Calculated properties

| Formula | Case | Functional | Remark | log₁₀ K_bind (25 °C) | Standard reaction free energy ΔG° at 25 °C [kJ mol⁻¹] |
|---|---|---|---|---|---|
| complexation equilibrium [Ag(H2O)5]⁺ + C2H3O2⁻ ⇄ [Ag(C2H3O2)(H2O)2] + 3 H2O in water | ligand, in any protonation state: acetate | ωB97M-V/SMD//B3LYP-D4 with no outer waters | this method missed its lab check; the method's mean absolute error on like measurements is 8.1 log units; a structure keeps a stray imaginary mode | 5.4 | -30.9 |